Computed values

calcium lanthanum nickel silicide (CaLaNi₄Si₂) (P-6m2, No. 187) was studied in r²SCAN, where its electrons per atom (filled shells, Si 3p) equals 3.3 and its band centre from the Fermi level (filled shells, Si 3p) equals -3.53 eV.
chromium manganese silicide (Cr₂MnSi) (Immm, No. 71) was studied in r²SCAN, where its elastic constant (C11) equals 279 GPa, its elastic constant (C12) equals 95.5 GPa, its elastic constant (C13) equals 33.3 GPa, its elastic constant (C22) equals 417 GPa, its elastic constant (C23) equals 73.7 GPa and its elastic constant (C33) equals 299 GPa.
americium silicide (Am₃Si₄) (Immm, No. 71) was studied in r²SCAN, where its resistivity times mean free path along worst axis equals 42.5 ×10⁻¹⁶ Ω m² and its spin polarisation of current equals 19 %.
W₃Te₂Se₄ (P3m1, No. 156) was studied in r²SCAN+rVV10, where its density equals 9.04 g/cm³.
MgNi₂Sn₄ intermetallic (R-3m, No. 166) was studied in r²SCAN, where its unscreened plasma energy of free electrons equals 5.26 eV, its least unscreened plasma energy over polarisations equals 3.96 eV, its lowest plasmon equals 14.42 eV, its sunlight absorbed by an opaque piece equals 38 %, its daylight through a 10 nm film equals 19 % and its width of hyperbolic range equals 0.00 eV.
Within r²SCAN+U, NiSnTeO₆ (P-31c, No. 163) is found to have an electron mass (in the ab plane) of 0.28 m_e and an electron mass (along c) of 0.26 m_e.
Within r²SCAN, Nb3Cr8Al (R3m) is found to have an interband ε2 (3 eV) of 24 and an interband ε2 (5 eV) of 12.
Cs₂K₅O₂Cl₃ (I4/mmm, No. 139) was studied in r²SCAN, where its r2SCAN gap without the coupling equals 1.67 eV.